Formula, Space group, Case, Functional, Energy relative to the unstrained structure [meV/atom], Average of the two in-plane principal stresses (tension taken as positive) [GPa]
Hf5Os4Co, P4/mmm, "+3% biaxial strain in the (001) plane, other dimensions held", SevenNet-l3i5 (machine-learned potential), 38.07, 11.13